Computed values

| Formula | Symmetry | System | measured | Theory | Remark | Result |
|---|---|---|---|---|---|---|
| rhombohedral (CH<sub>6</sub>N<sub>3</sub>)(BF<sub>4</sub>) | R3m, #160 | - | - | diffusion Monte Carlo on cohesion (with LDA's fixed nodes) | - | atomisation energy per atom calculated with diffusion QMC 4.42 eV/atom |
| rhombohedral Cd<sub>2</sub>TiGeO<sub>6</sub> | R-3, #148 | - | - | HSE06 | - | calculated lowest direct bandgap 4.05 eV; crystallographic density D<sub>x</sub> 6.91 g/cm^3; energy relative to competing phases 78 meV atom⁻¹ |
| hexagonal Zr<sub>2</sub>Mo<sub>3</sub>Al | P6<sub>3</sub>/mmc, #194 | - | - | r2SCAN | - | energy liberated on incorporation of F<sub>2</sub> 9.97 eV per molecule; first-step F<sub>2</sub> uptake by mass 30.6 % |
| tetragonal KZrH<sub>5</sub> | P4/n, #85 | no spin | - | PBE | - | volume per atom 11.2 Å³ per atom |
| CsScS2 | I-42d | - | - | HSE06 | - | magnetic moment per atom 0.00 μB per atom |
| tetragonal Hg<sub>2</sub>SiTe<sub>4</sub> | I-4, #82 | - | - | r²SCAN+rVV10 | - | magnetic moment per atom 0.00 μB per atom |
| LaSc(BO3)2 | R-3 | no spin | - | r2SCAN | - | calculated electronic band gap 5.24 eV |
| romanechite-type Na<sub>2</sub>Mn<sub>5</sub>O<sub>10</sub> | - | - | - | r²SCAN+U | - | max. atomic moment 3.29 μB; magnetization 0.30 T; ferromagnetic stabilization energy relative to the lowest competing magnetic order -19 meV per magnetic atom |
| hexagonal KLiBeF<sub>4</sub> | P6<sub>3</sub>, #173 | - | - | r²SCAN0 | - | calculated electronic band gap 10.46 eV |
| rhombohedral Ba<sub>2</sub>GaTaO<sub>6</sub> | R-3m, #166 | - | - | r2SCAN | - | magnetic moment per atom 0.00 μB per atom |
| PaO2 | Fm-3m | - | density = 10.472 g/cm³ (fcc) | PBE | - | crystallographic density D<sub>x</sub> 10.77 g/cm^3; E<sub>coh</sub> 7.95 eV/atom; D(E<sub>F</sub>) 0.94 per eV per atom |
| trigonal CuFeF<sub>6</sub> | P312, #149 | - | - | r2SCAN | - | formation energy -2.14 eV/atom |
| orthorhombic BaTiF<sub>5</sub> | Imma, #74 | - | - | r2SCAN | - | max. atomic moment 0.69 μB; magnetization 0.00 T; ferromagnetic stabilization energy relative to the lowest competing magnetic order -1 meV per magnetic atom |
| orthorhombic SiHS | Fdd2, #43 | - | - | r2SCAN | - | magnetic moment per atom 0.00 μB per atom |
| Cs2PtCl2F4 | I4/mmm | - | - | r²SCAN+rVV10 | - | rigidity modulus 10 GPa; E 27 GPa |
| hexagonal Li<sub>2</sub>CuN | P6<sub>3</sub>/mmc, #194 | - | - | r²SCAN+rVV10 | - | calculated electronic band gap 0.00 eV |
| monoclinic LiBeN | P2<sub>1</sub>/c, #14 | - | - | the learned potential PET-MAD, at its own relaxed structure and not DFT's | - | MLIP equilibrium volume V<sub>0</sub> 8.42 Å³ per atom; ML-potential formation energy at its own relaxed geometry -1.003 eV/atom; energy above hull (E<sub>hull</sub>) from relaxation with only a machine learning interatomic potential -96 meV atom⁻¹ |
| orthorhombic WBI<sub>2</sub>Cl<sub>4</sub> | Pmma, #51 | - | - | r²SCAN+U+rVV10 | - | volume per atom 30.7 Å³ per atom |
| orthorhombic Sr<sub>2</sub>Au<sub>2</sub>ZnAs | Pmma, #51 | - | - | r2SCAN | - | formation energy -0.82 eV/atom |
| Lu3TaO7 | C2221 | - | - | DD-r²SCANH with spin-orbit coupling | - | energy by which the lowest direct gap exceeds the band gap with the DD-r2SCANH functional 0.13 eV |
| cubic ordered Cs<sub>0.75</sub>Rb<sub>0.25</sub>I | Im-3m, #229 | - | - | r2SCAN | - | formation energy -1.75 eV/atom |
| monoclinic K<sub>2</sub>SnGe<sub>2</sub>O<sub>7</sub> | C2/c, #15 | gap: HSE06, wavelength: 589, thickness: 500 | - | r²SCAN with independent particles and HSE06's gap, at 589 nm | - | sub-direct-gap refractive index n(589 nm) 1.76; birefringence at 589 nm (if below the direct band gap) 0.030 |
| rhombohedral Pb<sub>3</sub>WO<sub>6</sub> | R3, #146 | - | - | r²SCAN+rVV10 | - | crystallographic density D<sub>x</sub> 9.76 g/cm^3; E<sub>coh</sub> 5.21 eV/atom |
| TlIrSe2 | R-3m | - | - | HSE06 | - | calculated electronic band gap 0.00 eV |
| tetragonal CrRhTeO<sub>6</sub> | P-42<sub>1</sub>m, #113 | - | - | r²SCAN+U | - | volume per atom 10.7 Å³ per atom |
| CaB2S4 | I-4 | - | - | TASK | - | calculated direct–fundamental bandgap difference (TASK) 0.17 eV |
| tetragonal CuCr<sub>2</sub>Se<sub>3</sub>Cl | P4<sub>1</sub>, #76 | - | - | r²SCANh | - | calculated electronic band gap 1.22 eV |
| KNH2 | P21/m | - | - | r2SCAN | - | calculated lowest direct bandgap 2.73 eV |
| monoclinic Ca<sub>2</sub>YNbO<sub>6</sub> | P2<sub>1</sub>/c, #14 | - | - | r2SCAN | - | formation energy -3.39 eV/atom |
| MnTeO3 | Cc | element: Mn | - | PBEsol+U+V | - | average Hubbard interaction ⟨U⟩ by the linear-response (LR) method 6.68 eV; average metal–ligand intersite Hubbard V from linear response 0.87 eV; d-state share of the valence band edge calculated with PBEsol+U+V 21 % |
| triclinic NaErP<sub>2</sub>S<sub>6</sub> | P-1, #2 | - | - | r2SCAN | 4f moments left out | magnetic moment per atom 0.00 μB per atom |
| tetragonal ThMn<sub>2</sub>GaGe | I4mm, #107 | - | - | r2SCAN | - | max. atomic moment 3.65 μB; magnetization 0.00 T; abs((N_↑ − N_↓)/(N_↑ + N_↓)) at E<sub>F</sub> 0.0 %; ferromagnetic stabilization energy relative to the lowest competing magnetic order -62 meV per magnetic atom |